{"formula": "CaCdVO3Te", "sg": "P1", "xc": "DFT (r2SCAN)", "remark": "the magnetic order is undecided", "maximum local magnetic moment [Bohr magnetons]": 0.73, "μ_0M_s [T]": 0.08, "energy of the lowest non-ferromagnetic order relative to the ferromagnetic state [meV per magnetic atom]": 0.0}
{"formula": "WO3(N2O4)", "sg": "P-421m", "xc": "r2SCAN+rVV10", "ΔEf [eV per atom]": -1.00}
{"formula": "In2CrTe6", "sg": "P-1", "xc": "r2SCAN+rVV10", "calculated minimum vertical gap between the valence and conduction bands [eV]": 0.23}
{"formula": "NbV2Se2", "sg": "I4/mmm", "xc": "r2SCAN+rVV10", "V/N [A^3/atom]": 17.7}